Formula; Method; Relaxation energy of the first electron [eV]; Optical depth of the first electron [eV]; Correlation energy U [eV]; Binding energy [eV]
isolated Si center in HfO2:Si for Δμ(O) = −1.8 eV; VASP (HSE06 single points, Freysoldt); 2.01; 2.79; 0.272; 0.000